HSE gives the (001) surface plane of Ba$_{3}$S$_{7}$Ti$_{2}$ in I4/mmm, #139 (terminated by S over Ba, from the bulk band edges) an IP of 4.26 eV.

r²SCAN gives the (110) surface plane of ordered Cs$_{0.75}$Na$_{0.25}$Pb in Cmcm, #63 (terminated by 2 Cs over Pb, from the bulk band edges) an IP of 2.25 eV.

r²SCAN predicts that the (001) surface plane of ordered Ge$_{0.25}$Si$_{0.75}$ in P$\bar{4}$m2, #115 (terminated by Si over Si and Si, from the bulk band edges) has an IP of 4.99 eV.

r²SCAN+rVV10 gives the (001) surface plane of AgLaS$_{2}$SeSr in Cmcm, #63 (terminated by half a plane of SrAgSe over S, from the bulk band edges) an IP of 5.50 eV.

r²SCAN+rVV10 predicts that the (100) surface plane of As$_{3}$GaIn$_{2}$ in I$\bar{4}$m2, #119 (terminated by As3GaIn2 over As3GaIn2, from the bulk band edges) has an IP of 5.05 eV.

r²SCAN predicts that the (010) surface plane of NdP$_{5}$ in P2$_{1}$/m, #11 (terminated by half a plane of NdP over P, from the bulk band edges) (remark: 4f levels left out) has an IP of 4.51 eV.

HSE gives the (010) surface of orthorhombic LaYO3 in Pnma (ending in half a plane of LaO over O, from the bulk band edges) an IP of 4.54 eV.

r²SCAN predicts that the (101) surface plane of AgBiF$_{4}$ in P4/mmm, #123 (terminated by F over F and AgBi, from the bulk band edges) has an IP of 6.53 eV.

HSE predicts that the (101) surface plane of α-sodamide (terminated by H over Na, from the bulk band edges) has an IP of 4.88 eV.

HSE predicts that the (010) surface of Y4CrOS6 in Pmn21 (ending in 2 S over Y and YO, from the bulk band edges) has an IP of 5.39 eV.

r²SCAN+rVV10 gives the (001) surface plane of ordered MgTe$_{0.75}$Se$_{0.25}$ in P$\bar{4}$m2, #115 (terminated by half a plane of Mg over Te, Mg, Te, Mg and Te, from the bulk band edges) an IP of 7.27 eV.

r²SCAN+rVV10 predicts that the (10-10) surface of CH3O3PPb in R-3 (ending in H (out of H2O) over H, HC (out of H3CPO), H, H, CO, O (out of HO), H2P (out of H2CP), Pb, O, HO (out of H2O) and CO, from the bulk band edges) has an IP of 6.32 eV.

r²SCAN predicts that the (100) surface plane of half-Heusler AuSnY (terminated by half a plane of Au over YSn, from the bulk band edges) has an IP of 3.85 eV.

r²SCAN+rVV10 gives the (110) surface of Cu(NH3)2Br in C2/c (ending in 2 H over Br, from the bulk band edges) an IP of 4.62 eV.

HSE gives the (001) surface plane of Fe$_{3}$O$_{13}$P$_{3}$Sr in P2$_{1}$/m, #11 (terminated by O over O and 2 O, from the bulk band edges) an IP of 9.45 eV.

r²SCAN predicts that the (10-10) surface of Ba6PtRu2O12Cl2 in P-3m1 (ending in Ba3OCl over O, from the bulk band edges) has an IP of 3.55 eV.